First-principles data

crystal & symmetry & theory & remark & Mn3FeB4–Mn3FeC4 mixing energy (Pm endmembers as reference) [meV atom⁻¹] \\
\hline
monoclinic Mn3FeB3C & Pm, #6 & DFT (r2SCAN) & doubtful: the cell and its end members may not have kept one structure & 32.45 \\
monoclinic Mn3FeBC3 & Pm, #6 & DFT (LDA) & doubtful: it includes the strain energy of another functional's geometry & -20.85 \\